DFT results

According to r²SCAN, a (101)-oriented NbScSi surface (space group Pnma) has an E_surf of 1.6 J/m². At the r²SCAN level, a (100)-oriented Al2Ti3O surface (space group P4132) shows an E_surf of 2.1 J/m². At the r²SCAN+rVV10 level, the (100) surface of Ag2CuTaTe4 (space group P-42m) (remark: may be polar) shows an E_surf of 0.5 J/m². At the r²SCAN level, a (001)-oriented Au3NiSc4 surface (space group P4/mmm) (no spin) shows an E_surf of 1.5 J/m². According to r²SCAN+rVV10, a (110)-oriented silver(I) molybdate surface (space group Fd-3m) has an E_surf of 0.7 J/m². At the r²SCAN level, a (101)-oriented ZnHg2S3 surface (space group Cc) shows an E_surf of 0.3 J/m². According to r²SCAN, a (001)-oriented ZnCu2SiTeS3 surface (space group Cm) has an E_surf of 0.4 J/m². According to r²SCAN, the (103) surface of Cu2Al (space group I4/mmm) has an E_surf of 1.6 J/m².